compound & symmetry & system & theory & average nearest-neighbor distance [Å] & smallest first-neighbour distance of oxygen [Å] & longest O bond length in the first coordination shell [Å] \\
\hline
CaSrTi2O6 & Pmm2 & -1.5% biaxial strain in the (001) plane, other dimensions held & PBE & 2.000 & 1.810 & 1.942 \\